First-principles data

| crystal | space group | system | method | result |
|---|---|---|---|---|
| Mo2InSn3 | Fmm2 | - | r²SCAN | calculated band gap 0.0 eV |
| lanthanum scandium selenide (LaScSe3) | Pnma, #62 | - | mBEEF | CBM effective mass 1.01 m_0 |
| ZrHf2W intermetallic | P4/mmm, #123 | - | PBEsol | bulk modulus B0 127 GPa |
| MgNi2Cu3 intermetallic | P6/mmm, #191 | - | PET-OMat-S (machine-learned potential) | formation enthalpy 0.0 eV per atom |
| W2OF8 | C2/m, #12 | +1.2% equibiaxial strain in (001) | r²SCAN | calculated Eg^dir 0.286 eV |
| PtPdTiZrSi2 | I212121, #24 | - | HSE06 | ω_max(Γ) of the simulation cell 355.1 1/cm; excess enthalpy over a mechanical mixture of P-4m2 ZrTiPt2Si2 and P-4m2 ZrTiPd2Si2 0.676 meV per atom |
| W6IrNi | Pm-3 | - | OFR2 | density of states within about 0.2 eV of the Fermi energy 1.176 states/eV per atom |
| Cd4MgSSe4 | Imm2, #44 | - | WC | volume per atom 27 A^3/atom |